Calculated properties

crystal & case & functional & remark & result \\
\hline
aniline adsorbed on β-Si3N4(0001) with 6.0 NH2 and 6.0 NH per nm² & coverage 0.67 per nm², intact & rev-vdW-DF2//r2SCAN+rVV10 & not checked against measurements & adsorption energy (negative if bound) -0.58 eV \\
O interstitial in low-density amorphous InGaZnO$_4$ (5.24 g/cm³) & site with a peroxo group for q = 0, binding Ga (1.93 Å) and In (2.28 Å) through one O, Zn (1.96 Å) and In (2.22 Å) through the other & HSE06 (relaxed in HSE06) & a learned potential made the glass; not checked against measurements, and a related check on crystals missed; one site in one model & transition level above valence band (0/-2) 1.57 eV \\
the reaction SiH3Cl* → SiH2Cl* + H* on Si-terminated tetragonal MoSi2(112) precovered with 16.9 Si per nm² & 1.24 nm² cell & r2SCAN+rVV10//rev-vdW-DF2 & the same calculation in rev-vdW-DF2 missed its lab check on clean surfaces' barriers; the surface itself rearranges; the layer rearranges into a lower form than its reference; the layer has a lower arrangement that the search missed; counts from the reactant's rearranged layer & activation barrier from the adsorbed reactant 0.44 eV; reverse activation barrier from the separately adsorbed products 1.89 eV \\
Σ7 (321)[-111] symmetric tilt grain boundary in CsCl-type NiAl & - & r²SCAN & not checked against measurements & grain boundary energy 1.101 J/m²; excess volume per area 0.23 Å \\
interstitial H near the interface of Si4O5N2 on Si(001) & 0.5 Å into the amorphous Si4O5N2 from interface 1, bonded to 1 Si at charge +1, bonded to 1 Si at charge -1 & r²SCAN & one site in one model; one charge is only metastable; includes a wider rearrangement of the stack; a lower state of another sort isn't counted; the H stays a proton, with its electrons on the stack's own atoms; not converged with the cell's size; the same calculation in HSE06 missed its lab check & transition level above valence band of Si (+1/0) 0.92 eV; transition level above valence band of Si (0/-1) -0.42 eV \\
bare Pt(111) following hydrogen adsorption, 15.0 × 10¹⁴ cm⁻² H added & removal of one surface atom as PtH(g), A = 0.80 nm² per surface cell & RPBE//r2SCAN+rVV10 & not checked against measurements; a rebuilt layer, which a real surface needn't reach; an upper bound & removal energy (at the easiest site found, with any ligands taken from the surface) 4.59 eV \\
freestanding (100)-oriented antipolar Pbca HfO$_2$ thin film with a thickness of 7 cation layers & Miller indices referred to a 10.0 × 5.2 × 5.0 Å cell, clean surface & one-shot HSE06 on r2SCAN+rVV10 orbitals and geometries & not checked against measurements & surface energy (mean of both faces) 2.0 J/m2; energy relative to the bulk monoclinic (P21/c) phase 527.7 meV per cation; energy of the crystal that it was cut from relative to the bulk monoclinic (P21/c) phase 56.9 meV per cation \\
amorphous In-Ga mixed oxide with a molar In-to-Ga ratio of 1:2 & O atom (bonded to 1 In and 2 Ga; 2.75 Å from the defect) at an O vacancy holding one H (charge +1; as H on metal; the missing O was bonded to 2 In and 1 Ga; nearest metals Ga at 1.9 Å, In at 2.2 Å, In at 2.4 Å, Ga at 3.0 Å and Ga at 3.4 Å) & r²SCAN & not checked against measurements; a learned potential made the glass; without the cell's charged background, about 0.2 eV higher per unit of positive charge; with the core hole its sign may differ & initial-state O 1s binding-energy shift (relative to its element's mean in the defect-free film) 0.54 eV; initial-state O 1s binding-energy shift (relative to the same atom without the defect) 0.05 eV \\
the reaction Ru(CH3CH(CH2)CH3)F4* + H* → RuF4* + CH3CH(CH3)CH3* on Al-terminated RuAl(100) & - & harmonic transition-state theory on RPBE//rev-vdW-DF2 & the saddle is only one stage's, and another may be higher; a much lower path may exist; DFT didn't follow the whole path & log10 of the forward rate constant in s⁻¹ (200 °C, per site at unit coverages) -2.2; log10 of the forward rate constant in s⁻¹ (300 °C, per site at unit coverages) 0.4; log10 of the forward rate constant in s⁻¹ (400 °C, per site at unit coverages) 2.3; log10 of the backward rate constant in s⁻¹ (300 °C, per site at unit coverages) -3.9 \\
ferroelectric o-phase (Pca21) Hf$_{0.5}$Zr$_{0.5}$O$_2$ (001) layer between two grounded Ti-terminated TiN (111) contacts & ordered alloy slab spanning 8 cation planes, NaCl-structure TiN constrained to the film's in-plane lattice, one domain, abrupt interfaces, 1/2 extra oxygen per outermost cation at the top interface, P referenced to cubic fluorite and pointing away from that interface & LDA on r2SCAN+rVV10 geometries & not checked against measurements; the film became distorted at an interface; the reference film became distorted at an interface; includes any change in the interface's reconstruction & energy change from the stoichiometric interface (relative to O2 at 0 K, uncorrected) -5.86 eV per O added \\
gas-phase reaction CH2Br2 → CH2Br + Br & - & ωB97M(2)//PBE0-D3(BJ) & - & bond dissociation enthalpy at 298 K 273.3 kJ/mol \\
3C-SiC & Gd substitutional on C (Gd$_{C}$), defect charge +3, Gd in a relaxed off-site position, scattering by free carriers excluded, 1e20 defects per cm³ & r2SCAN + T-matrix and Boltzmann transport & this method missed its lab check on dopants that give free carriers; the defect's scattering is probably a little low; may not be converged in the phonon mesh & lattice thermal conductivity at 200 K 148 W/(m K); lattice thermal conductivity at 400 K 107 W/(m K); lattice thermal conductivity at 600 K 85.8 W/(m K) \\
GaSb & Te substitutional on Sb (Te$_{Sb}$), charge state +1, free-carrier scattering neglected, defect concentration 1 × 10²⁰ cm⁻³, T = 300 K, RTA & r2SCAN + T-matrix and Boltzmann transport & this method missed its lab check on dopants that give free carriers; the defect's scattering is probably a little low & phonon frequency (below which 50% of the heat is carried) 1.2 THz; phonon mean free path (below which 50% of the heat is carried) 570 nm \\
gaseous bis(ethylcyclopentadienyl)ruthenium (Ru(EtCp)2) & Ru atom (bonded to 10 C), free gas-phase molecule & r2SCAN ΔSCF on r2SCAN+rVV10 geometries & its lab check passed, but lacked some of these elements; less sure for a transition metal in a compound & core-level Ru 3d5/2 binding-energy shift (relative to Ru bonded to 10 C in gaseous RuCp2) -0.28 eV; initial-state part of the Ru 3d5/2 shift (relative to Ru bonded to 10 C in gaseous RuCp2) -0.11 eV; final-state (screening) part of the Ru 3d5/2 shift (relative to Ru bonded to 10 C in gaseous RuCp2) -0.17 eV \\
DB_N (Si–N–Si site) in the vicinity of the SiO$_2$-on-Si$_3$N$_4$ interface & within non-crystalline Si$_3$N$_4$, 2.9 Å from interface no. 2 & r²SCAN & one site in one model; shallow levels aren't counted & stable charge with the Fermi level at the VBM of amorphous Si3N4 0.00 e; stable charge with the Fermi level at the CBM of amorphous Si3N4 -1 e \\
the gas-phase reaction SnH2(py) → SnH2 + pyridine & py: pyridine & a collision-limit estimate on PBE0-D3(BJ) & not checked against measurements & log10 of an upper bound on the high-pressure rate constant in s⁻¹ (200 °C) 6.2; log10 of an upper bound on the high-pressure rate constant in s⁻¹ (300 °C) 8.1; log10 of an upper bound on the high-pressure rate constant in s⁻¹ (400 °C) 9.4 \\